Task: estimate the PET-OMat-S (machine-learned potential) result for In2Al3As3Sb2 [Imm2].
Answer: K_0 52 GPa

Q: What does DFT-PBEsol give for trigonal GaAl5Sb3As3 [P3m1, #156]?
A: The K_0 is 60 GPa.

Task: estimate the DFT-PBEsol result for BaSrIr4Ge4 [Cmmm].
Answer: K_0 94 GPa

Task: estimate the DFT (LDA) result for cubic Cr [Im-3m, #229].
Answer: K_0 301 GPa
As measured, it has a bulk modulus of 162 GPa (bcc, single crystal, 300 K, adiabatic).

Q: What does GFN1-xTB (tight binding) give for tetragonal Ag2MgI4 [P-42m, #111]?
A: The K_0 is 15 GPa.

Task: estimate the PET-OMAD-S (machine-learned potential) result for monoclinic ZnPbSn2S2Se2 [P2/m, #10].
Answer: K_0 54 GPa

Task: estimate the optB88-vdW result for trigonal AlAsSnSe [P3m1, #156].
Answer: K_0 30 GPa

Task: estimate the PET-MAD-S 1.6+D3(BJ) (machine-learned potential) result for orthorhombic Cs2PdBr3Cl [Amm2, #38].
Answer: K_0 12 GPa

Task: estimate the DFT-PBEsol result for rhombohedral GaAlSe3 [R32, #155].
Answer: K_0 77 GPa

Task: estimate the PET-OMat-S (machine-learned potential) result for cubic Ag3NbSe4 [P-43m, #215].
Answer: K_0 22 GPa

Task: estimate the DFT (r2SCAN) result for orthorhombic ordered Mg0.5Cd0.5S0.75Te0.25 [Cmmm, #65].
Answer: K_0 72 GPa

Q: What does DFT-PBEsol give for perovskite YRuO3?
A: The K_0 is 208 GPa.

Task: estimate the DFT-PBEsol result for rhombohedral Sr2CuO2Cl [R-3m, #166].
Answer: K_0 56 GPa

Task: estimate the SevenNet-0 (machine-learned potential) result for orthorhombic SrMnRhAs2 [F222, #22].
Answer: K_0 51 GPa

Task: estimate the DFT-PBEsol result for tetragonal YNbGa [P4/nmm, #129].
Answer: K_0 92 GPa

Task: estimate the GAM result for Ta3NbCo4Si4 [P-43m].
Answer: K_0 218 GPa

Q: What does PET-OMat-S (machine-learned potential) give for rhombohedral ordered HgS0.6Se0.2Te0.2 [R3m, #160]?
A: The K_0 is 42 GPa.

Task: estimate the PET-OMAD-S (machine-learned potential) result for Zn5Se2Te3 [I-4m2].
Answer: K_0 54 GPa

Task: estimate the GFN1-xTB (tight binding) result for Ga4PAs2Sb [P-42m].
Answer: K_0 60 GPa

Q: What does GFN1-xTB (tight binding) give for tetragonal ordered Sn0.1Si0.9 [I-4, #82]?
A: The K_0 is 86 GPa.

Task: estimate the DFT (r2SCAN) result for orthorhombic ordered PbHf0.5Ti0.5O3 [Imm2, #44].
Answer: K_0 120 GPa

Task: estimate the DFT-PBEsol result for MgNb2Ir3 [P4/mmm].
Answer: K_0 208 GPa

Task: estimate the DFT (LDA) result for SrNiBr6 [R-3m] (remark: doubtful: it relaxed to a cell whose proportions differ from the given one's by over 8%).
Answer: K_0 29 GPa

Q: What does DFT-PBEsol give for rhombohedral CaLuSeS [R3m, #160]?
A: The K_0 is 76 GPa.

Q: What does DFT-PBEsol give for trigonal RbSrTlCl6 [P312, #149]?
A: The K_0 is 12 GPa.

Q: What does MACE-MPA-0 (machine-learned potential) give for tetragonal Cs2RuBr2Cl4 [I4/mmm, #139]?
A: The K_0 is 8 GPa.

Task: estimate the MACE-MPA-0 (machine-learned potential) result for rhombohedral Co3Al2 [R-3m, #166].
Answer: K_0 130 GPa

Q: What does SevenNet-l3i5 (machine-learned potential) give for orthorhombic ordered Ba2Zn2Si0.5Ge0.5Pb [Imm2, #44]?
A: The K_0 is 33 GPa.

Task: estimate the PET-OMAD-S (machine-learned potential) result for trigonal AlGeSb [P-3m1, #164].
Answer: K_0 49 GPa

Q: What does DFT-PBEsol give for tetragonal Mo2Al [I4/mmm, #139]?
A: The K_0 is 203 GPa.

Q: What does PET-MAD-S 1.6 (machine-learned potential) give for cubic MgZr3C [Pm-3m, #221]?
A: The K_0 is 118 GPa.

Task: estimate the DFT-PBEsol result for trigonal K2TeO3 [P321, #150].
Answer: K_0 25 GPa